formula  system  functional  remark  result
oxygen vacancy with 2 incorporated fluorine atoms near the interface of amorphous HfO2 on amorphous InGaZn4O7  0.6 angstroms inside the InGaZn4O7 (amorphous) from interface 1  r²SCAN  one site in one model; a nearby site is lower; a lower state of another sort isn't counted; includes a wider rearrangement of the stack; a lower structure may be missing; not checked against measurements  binding energy (positive if bound) relative to 2 separate atoms of interstitial F 6.1 Å into the amorphous InGaZn4O7 (Fermi level at the VBM of amorphous InGaZn4O7) 2.31 eV; binding energy (positive if bound) relative to 2 separate atoms of interstitial F 6.1 Å into the amorphous InGaZn4O7 (Fermi level at mid-gap of amorphous InGaZn4O7) 2.31 eV; binding energy (positive if bound) relative to 2 separate atoms of interstitial F 6.1 Å into the amorphous InGaZn4O7 (Fermi level at the CBM of amorphous InGaZn4O7) 2.31 eV
one Ti atom on free-standing monolayer h-BN with a six-atom hole (one ring) whose 6 rim atoms each carry one H  -  RPBE on r2SCAN+rVV10 geometries  not checked against measurements; an electronic state is unsure; assumes that the spin changes freely  barrier to pass through the sheet from where it lands 0.36 eV
water-induced Si–O bond rupture in a low-κ organosilicate modeled as a Si(CH3)2F-OSiH3 cluster in aqueous solution  model with 3 extra explicit waters, reacting associatively in pure water  r2SCAN-D4/SMD//B3LYP-D4  this method missed its lab check; the change with temperature is unreliable; a lower path may exist  log10 of the Eyring rate per bond in s⁻¹ (80 °C, in pure water) -2.6; log10 of the Eyring rate per bond in s⁻¹ (160 °C, in pure water) -1.5
the reaction Ru(C6H6)* + O* → Ru* + cyclo[CH(O)CHCHCHCHCH]* on Ru(0001)  -  rev-vdW-DF2  this method missed its lab check; the saddle is only one stage's, and another may be higher; the barrier may be too low, as DFT didn't follow the whole path; DFT didn't follow the whole path  activation barrier from the separately adsorbed reactants 2.30 eV